Simulation summary

compound	symmetry	system	method	remark	result
trigonal Ti4CrGe3 (titanium chromium germanide)	P-31m	-	r2SCAN	-	formation energy from the elements -0.62 eV per atom
tetragonal Dy2PbTe (dysprosium lead telluride)	I41/amd	-	r²SCAN+rVV10	4f moments left out	total magnetic moment per atom 0.00 μB per atom
Ga3Se2S2	C2/m	-	r²SCAN+rVV10	-	density 5.25 g/cm3; formation energy ΔEcp relative to the most competing phases 180 meV atom⁻¹; crystal binding energy relative to isolated atoms 3.50 eV per atom; density of states at the Fermi energy 0.17 per eV per atom
Zn4O3S	I-42m	-	r²SCAN+rVV10	-	density 5.32 g/cm3; formation energy ΔEcp relative to the most competing phases 65 meV atom⁻¹; crystal binding energy relative to isolated atoms 3.70 eV per atom
Sr2Ca4N3Cl3	P-3m1	(10-14) surface	r2SCAN	-	ionization potential (IP) 3.27 eV
orthorhombic intermetallic Y6MgFe2	Immm	-	r2SCAN	-	rigidity modulus 22 GPa; modulus of elasticity in tension 58 GPa
orthorhombic intermetallic MgCoNi	Cmcm	elements: metals	r2SCAN	-	lowest E_f (antisite pair) -0.02 eV
triclinic Hg7Cd8AuTe8S8	P1	-	r²SCAN+rVV10	-	theoretical band-gap energy 0.00 eV
tetragonal praseodymium disilicide	I41/amd	-	r2SCAN	-	rigidity modulus 34 GPa; modulus of elasticity in tension 90 GPa
In2Ir2O7	Fd-3m	(111) surface	r2SCAN	on the second side of (111), next to Ir and O	r2SCAN E_act for H2_ads dissociation 0.65 eV; r2SCAN dissociative adsorption energy of H2 (adjacent fragments) -1.19 eV; r2SCAN transition-state energy for H2 dissociation -0.22 eV
monoclinic Cu3AsSe3S	Cm	-	r2SCAN	-	lowest E_f (antisite pair) 1.06 eV
orthorhombic bismuth vanadate(010) surface	Pbcn	-	r²SCAN+rVV10	-	electron affinity at the semilocal level 4.88 eV; VBM depth below vacuum (semi-local functional) 7.60 eV
monoclinic Bi2ZnO4 (bismuth zinc oxide)	C2/m	-	r²SCAN+rVV10	-	elongation of the Wulff shape 1.04; flatness of the equilibrium crystal habit 1.532; Wulff area fraction of the main facet family 39 %; average surface energy of the equilibrium crystal shape 0.51 J m-2; formation energy of a 5 nm nanoparticle -1.313 eV per atom; equilibrium crystal shape (ECS) sphericity Ψ 0.84
triclinic Li12Fe4SbO3(HPO4)3(PO4)4(OH)	P1	-	r²SCAN+U	-	K0 72 GPa
trigonal intermetallic Fe7Ni2(01-13) surface	P-3m1	-	RPBE	-	DFT-RPBE adsorption energy E_ads of C 1.36 eV
orthorhombic intermetallic Pr6Zn5	Immm	-	r2SCAN	-	volume 27.1 Å^3/atom